First-principles data

[vdW-DF] LaLuY2O6 in Pm (remark: doubtful: it includes the strain energy of another functional's geometry): formation energy referenced to the P2/m phases of LaYO₃ and LuYO₃ = 3.965 meV per atom